[SevenNet-0 (machine-learned potential)] Ni4ZnAl3 (P4/mmm): lowest q = 0 optical phonon frequency ν_opt (minus sign if imaginary) = 79.71 1/cm
[MACE-MPA-0 (machine-learned potential)] zinc tantalum oxide (ZnTa2O6) (Imm2): lowest q = 0 optical phonon frequency ν_opt (minus sign if imaginary) = 74.20 1/cm
[PBEsol] potassium strontium antimonide (KSrSb) (P63/mmc): lowest q = 0 optical phonon frequency ν_opt (minus sign if imaginary) = 70.16 1/cm
[PET-MAD-S 1.6 (machine-learned potential)] InAlBSb3 (Imm2): lowest q = 0 optical phonon frequency ν_opt (minus sign if imaginary) = 48.09 1/cm